First-principles data

The O atom (of those within 4 Å) whose 1s level changes most at an O vacancy (charge +2) in low-density amorphous structure of InGaZnO4 at 5.24 grams per cubic centimetre was studied in LAK on r²SCAN geometries (remark: such values missed their lab check; a learned potential made the glass; some sites aren't minima in HSE06; most sites include a lasting rearrangement of the glass), where its mean abs(C_Q) of ¹⁷O over 32 sites equals 4.16 MHz, its smallest magnitude of C_Q = e²qQ/h for ¹⁷O among 32 sites equals 1.81 MHz, its maximum magnitude of the ¹⁷O quadrupolar coupling constant C_Q over 32 sites equals 6.61 MHz, its spread (1 s.d.) in the absolute value of the nuclear quadrupole coupling constant C_Q of ¹⁷O among 32 sites equals 1.38 MHz, its mean absolute ¹⁷O NQCC (C_Q) for the 3 sites with a first coordination shell of 1 Ga and 2 Zn equals 5.24 MHz and its size of the quadrupole coupling C_Q of ¹⁷O (mean over the 3 sites where it's bonded to 2 In, 1 Ga and 1 Zn) equals 2.73 MHz.